| Crystal | Space group | System | Theory | Elastic-constant Debye temperature TD [K] |
|---|---|---|---|---|
| Ca₂Pd₂In | Immm, no. 71 | - | PET-OMAD-S (machine-learned potential) | 250.8 |
| GdDyH6 | P-6m2 | 1 + 1 superlattice | MACE-MPA-0 (machine-learned potential) | 464.9 |
| Zr2CN | Pmmn | 2 + 2 superlattice | DFT (PBEsol) | 724.3 |
| CdTiAlGa | Pmmm | 1 + 1 superlattice | MACE-MPA-0 (machine-learned potential) | 386.1 |
| Rh2SnSiS2 | P21 | 2 + 2 superlattice | MACE-MPA-0 (machine-learned potential) | 344.6 |
| Co₂NiCuIn₄ | Pmm2, no. 25 | - | SevenNet-0 (machine-learned potential) | 174.4 |
| RuBC | Pmm2 | 1 + 1 superlattice | MACE-MPA-0 (machine-learned potential) | 535.0 |
| Li₂MnCl₄ | Cmmm, no. 65 | - | SevenNet-l3i5 (machine-learned potential) | 286.6 |
| ZnCdTi2O6 | R3 | 1 + 1 superlattice | MACE-MPA-0+D3(BJ) (machine-learned potential) | 503.0 |
| ordered Ba₀.₇₅Sr₀.₂₅CaSn₀.₅Si₀.₅ | Pm, no. 6 | SL with (m, n) = (1, 1) | PET-OMat-S (machine-learned potential) | 226.6 |
| TiGaRuIr | F4̄3m, no. 216 | SL with (m, n) = (1, 1) | SevenNet-l3i5 (machine-learned potential) | 256.2 |
| ordered CoAl₀.₅Ga₀.₅Ge | Pmc2₁, no. 26 | SL with (m, n) = (1, 1) | PET-OMat-S (machine-learned potential) | 400.5 |
| TiNbFe₃Pt₃ | Pmm2, no. 25 | SL with (m, n) = (1, 1) | MACE-MPA-0 (machine-learned potential) | 371.4 |
| Li2TiCrSe4 | P2/m | - | MACE-MPA-0 (machine-learned potential) | 301.0 |
| Au2Ga | I4/mmm | - | DFT (PBEsol) | 98.18 |
| MgTaPtAu | P4mm, no. 99 | SL with (m, n) = (1, 1) | MACE-MPA-0 (machine-learned potential) | 250.7 |
| FeCo₃Ga₂ | Cmmm, no. 65 | - | PET-OMat-S (machine-learned potential) | 420.9 |
| InGaP2 | P3m1 | 2 + 2 superlattice | MACE-MPA-0+D3(BJ) (machine-learned potential) | 318.7 |
| ZnHg₂TeSe₂ | Cmc2₁, no. 36 | - | Stillinger-Weber (force field) | 184.9 |
| ordered NiZn₀.₅Hg₀.₅Ga | Pmmm, no. 47 | SL with (m, n) = (1, 1) | PET-OMat-S (machine-learned potential) | 251.2 |
| ordered Sc₀.₅In₀.₂₅Al₀.₂₅N | Pm, no. 6 | - | DFT (PBEsol) | 479.9 |
| Hf3Nb3Sn2 | R32 | 1 + 1 superlattice | PET-OMat-S (machine-learned potential) | 219.0 |
| ordered Ta₃Al₀.₅Ga₀.₅ | Amm2, no. 38 | SL with (m, n) = (1, 1) | PET-OMAD-S (machine-learned potential) | 286.7 |
| ordered In₀.₅Ga₀.₅P₀.₅As₀.₂₅Sb₀.₂₅ | P4̄, no. 81 | SL with (m, n) = (2, 2) | SevenNet-0 (machine-learned potential) | 223.5 |
| Ca₂LiCdGa₆ | P4̄m2, no. 115 | SL with (m, n) = (1, 1) | DFT (PBEsol) | 305.1 |
| ordered Al₀.₅Ga₀.₅N | P3m1, no. 156 | SL with (m, n) = (2, 2) | PET-MAD-S 1.6 (machine-learned potential) | 741.0 |
| ordered PdPtSi₀.₅Ge₀.₅ | P3m1, no. 156 | SL with (m, n) = (1, 1) | PET-OMat-S (machine-learned potential) | 275.6 |
| Sc4Ag2MgCu | Amm2 | 1 + 1 superlattice | MACE-MPA-0 (machine-learned potential) | 295.3 |
| CoPdSi₂ | P2₁/m, no. 11 | SL with (m, n) = (1, 1) | MACE-MPA-0 (machine-learned potential) | 440.0 |
| AgGaSeS | Pmm2, no. 25 | SL with (m, n) = (1, 1) | optPBE-vdW | 214.6 |
| Li₃AgH₄S₄ | P2, no. 3 | - | PET-OMat-S (machine-learned potential) | 232.2 |
| InGa₃PNAs₂ | Pm, no. 6 | SL with (m, n) = (2, 2) | PET-OMat-S (machine-learned potential) | 319.2 |